First-principles data

Within r2SCAN meta-GGA, an Oᵢ-Hᵢ pair in Si (charge +1, Cs symmetry, local vibrational mode: the 2nd highest of 4, shared by the defect's O and H) is found to have a Δω_harm (¹⁶O → ¹⁸O at the defect O) of -8.6 1/cm. Within r2SCAN meta-GGA, a v(O)-C(O) pair in alpha-Al₂O₃ (space group No. 167) (charge 0, C1 symmetry, local vibrational mode: the highest of 2) (remark: its lab check passed, but had no case like this) is found to have a ¹²C→¹³C isotope shift of the harmonic frequency for the defect's C atom of -34.0 1/cm. Ti on Si's site next to interstitial N in 4H-SiC (space group P63mc) (4H polytype, charge -1, Cs symmetry, local vibrational mode: the 4th highest of 4, in a phonon gap) was studied in r2SCAN meta-GGA (remark: its lab check passed, but had no case like this), where its Δω_harm (¹⁴N → ¹⁵N at the defect N) equals -2.8 1/cm. A N(O)-Mg(Si) pair in α-quartz O₂Si (charge +1, C1 symmetry, local vibrational mode: the only one, mainly a stretch of O-N) was studied in r2SCAN meta-GGA (remark: its lab check passed, but had no case like this), where its Δω_harm (¹⁴N → ¹⁵N at the defect N) equals -26.7 1/cm and its ¹⁶O → ¹⁸O isotope shift of the harmonic frequency for an O atom 1.26 Å from the defect N atom equals -35.1 1/cm. A Hᵢ-Mg(Si) pair in beta-N₄Si₃ (charge -1, C1 symmetry, local vibrational mode: the 2nd highest of 3 found about its light atoms, a bend or wag of H across its bond to N) was studied in r2SCAN meta-GGA (remark: further local modes may be missing), where its ν_harm(¹⁵N) − ν_harm(¹⁴N) for substitution of one N at a distance of 1.04 Å from the defect H equals -3.6 1/cm. S on O's site next to Sr on Hf's site in monoclinic HfO2 (space group P21/c) (charge +4, at a 3-fold site of O, C1 symmetry, local vibrational mode: the 3rd highest of 3, mainly a stretch of O-S) was studied in r2SCAN meta-GGA (remark: its lab check passed, but had no case like this; may lie within the host's longitudinal optical band), where its harmonic frequency shift Δω for ³⁴S relative to ³²S at the defect's sulfur site equals -8.7 1/cm and its ¹⁶O → ¹⁸O isotope shift of the harmonic frequency for an O atom 1.56 Å from the defect S atom equals -26.0 1/cm. Within r2SCAN meta-GGA, a Hᵢ-O(N) pair in gallium nitride (GaN) (charge 0, Cs symmetry, local vibrational mode: the 3rd highest of 4) is found to have a change in harmonic wavenumber upon deuteration at the defect's H site of -279.3 1/cm and a harmonic isotopic frequency ratio ω_H/ω_D (D substituted for the H atom of the defect) of 1.329. A v(O)-N(O) pair in indium gallium zinc oxide (InGaZnO₄) (space group No. 10) (Ga and Zn ordered in rows, charge +1, Cs symmetry, local vibrational mode: the only one) was studied in r2SCAN meta-GGA (remark: its lab check passed, but had no case like this), where its Δω_harm (¹⁴N → ¹⁵N at the defect N) equals -23.1 1/cm.